| Formula | System | Method | Result |
|---|---|---|---|
| second transition state in the aqueous cleavage of the Si-N bond of SiF3-NHSiH3 (a cluster model of silicon nitride) by water (helped by ethylenediamine) | 3 further explicit waters, etchant at 1 mol/L, associative path; at this point: 2 H transfers | B3LYP-D4/C-PCM | length of the Si–N bond to the leaving group 1.717 Å; absolute value of the imaginary frequency 999 cm⁻¹ |
| third intermediate in the aqueous cleavage of the Si-N bond of SiCl(OH)2-NHSiH3 (a cluster model of nitride with leftover Cl) by water | 3 further explicit waters, in pure water, associative path; at this point: adduct | B3LYP-D4/C-PCM | length of the Si–N bond to the leaving group 1.896 Å |
| third intermediate in the aqueous cleavage of the Si-N bond of Si(NHSiH3)2(NH2)-NH2 (a cluster model of silicon nitride) by acid hydrolysis with H3O⁺ | 3 further explicit waters, etchant at 1 mol/L, associative path; at this point: adduct | B3LYP-D4/C-PCM | length of the Si–N bond to the leaving group 1.994 Å; silicon–oxygen distance in the new bond 1.665 Å; angle subtended at the central atom by the added group and the leaving group 90 degrees |
| third transition state in the aqueous cleavage of the Si-N bond of Si(NH2)2-NH in the ring Si(NH2)2NH(SiH2NH)2 (a cluster model of silicon nitride) by H3PO4 | 3 further explicit waters, etchant at 1 mol/L, associative path; at this point: Si-N breaks | B3LYP-D4/C-PCM | length of the Si–N bond to the leaving group 2.540 Å; absolute value of the imaginary frequency 135 cm⁻¹ |
| third transition state in the aqueous cleavage of the Si-N bond of Si(CH3)(OH)2-NHSiH3 (a cluster model of SiCN) by F⁻ | 3 further explicit waters, etchant at 1 mol/L, associative path; at this point: Si-N breaks and H transfer | B3LYP-D4/C-PCM | length of the Si–N bond to the leaving group 2.392 Å; absolute value of the imaginary frequency 141 cm⁻¹ |
| third transition state in the aqueous cleavage of the Si-N bond of Si(NHSiH3)3-NH2 (a cluster model of silicon nitride) by HO2⁻ (keeping its O-O bond) | 3 further explicit waters, etchant at 1 mol/L, associative path; at this point: Si-O forms | B3LYP-D4/C-PCM | length of the Si–N bond to the leaving group 2.041 Å; absolute value of the imaginary frequency 91 cm⁻¹; d(Si–O) of the forming bond 2.570 Å; forming bond–leaving group bond angle 79 degrees |
| third transition state for Si–N bond cleavage by aqueous HCl in the silicon nitride cluster model SiF<sub>3</sub>-N(SiH<sub>3</sub>)<sub>2</sub> | 3 further explicit waters, etchant at 1 mol/L, its parts already together, associative path; at this point: H transfer | B3LYP-D4/C-PCM | length of the Si–N bond to the leaving group 1.791 Å; absolute value of the imaginary frequency 670 cm⁻¹ |
| gas-phase reaction Si(CH3)3(NHSi(CH3)3) + cyclo[OSiH2OSiH2OSiH2OSiH2] → Si(CH3)3(NHSiH2OSiH2OSiH2OSiH2OSi(CH3)3) | second reactant: a molecular model of a siloxane ring of four Si; surface modeled: silica | ωB97X-D3(BJ) | reacting Si-N bond length in reactant 1 1.73 Å; Mayer's bond order for the reacting silicon-nitrogen bond in the first-listed reactant 1.08; Hirshfeld (stockholder) charge on the silicon atom at the site of reaction in the first reactant 0.42 e; Si–O interatomic distance for the bond undergoing reaction in the second reactant 1.63 Å; Mayer bond order of the second reactant's reacting silicon–oxygen bond 1.12; Hirshfeld charge of the reacting Si atom in the second reactant 0.5 e |
| the second transition state in the aqueous cleavage of the Si-N bond of Si(NH2)(OH)2-NHSiH3 (a cluster model of silicon nitride) by F⁻ | 3 further explicit waters, etchant at 1 mol/L, associative path; at this point: H transfer | B3LYP-D4/C-PCM | length of the Si–N bond to the leaving group 1.916 Å; absolute value of the imaginary frequency 932 cm⁻¹ |
| first activated complex formed when an aqueous OH⁻ ion breaks the silicon–nitrogen bond of the SiCN model compound Si(NH<sub>2</sub>)<sub>3</sub>-NHSi(CH<sub>3</sub>)<sub>3</sub> | 3 further explicit waters, etchant at 1 mol/L, associative path; at this point: Si-O forms | B3LYP-D4/C-PCM | length of the Si–N bond to the leaving group 1.744 Å; absolute value of the imaginary frequency 171 cm⁻¹; d(Si–O) of the forming bond 2.375 Å; forming bond–leaving group bond angle 80 degrees |
| the third transition state in the aqueous cleavage of the Si-N bond of Si(OH)3-NHSiH3 (a cluster model of silicon nitride) by OH⁻ with N(CH3)4⁺ | 3 further explicit waters, etchant at 1 mol/L, its parts already together, associative path; at this point: Si-N breaks and H transfer | B3LYP-D4/C-PCM | length of the Si–N bond to the leaving group 2.379 Å; absolute value of the imaginary frequency 174 cm⁻¹ |
| the third intermediate in the aqueous cleavage of the Si-N bond of Si(NH2)3-N(SiH3)2 (a cluster model of silicon nitride) by water (helped by H3PO4) | 3 further explicit waters, etchant at 1 mol/L, associative path; at this point: adduct | B3LYP-D4/C-PCM | length of the Si–N bond to the leaving group 1.733 Å; silicon–oxygen distance in the new bond 1.634 Å; angle subtended at the central atom by the added group and the leaving group 119 degrees |
| the second transition state in the aqueous cleavage of the Si-N bond of Si(NH2)2(OH)-NHSiH3 (a cluster model of silicon nitride) by H3PO4 | 3 further explicit waters, etchant at 1 mol/L, associative path; at this point: H transfer | B3LYP-D4/C-PCM | length of the Si–N bond to the leaving group 1.809 Å; absolute value of the imaginary frequency 873 cm⁻¹ |
| seventh intermediate in the aqueous cleavage of the Si-N bond of Si(NHSiH3)2F-NHSiH3 (a cluster model of silicon nitride) by water (helped by H2SO4) | 3 further explicit waters, etchant at 1 mol/L, its parts already together, associative path; at this point: adduct | B3LYP-D4/C-PCM | length of the Si–N bond to the leaving group 1.994 Å; silicon–oxygen distance in the new bond 1.660 Å; angle subtended at the central atom by the added group and the leaving group 86 degrees |
| the second transition state in the aqueous cleavage of the Si-N bond of Si(OH)3-N(SiH3)2 (a cluster model of silicon nitride) by water | 3 further explicit waters, in pure water, associative path; at this point: H transfer | B3LYP-D4/C-PCM | length of the Si–N bond to the leaving group 1.845 Å; absolute value of the imaginary frequency 1006 cm⁻¹ |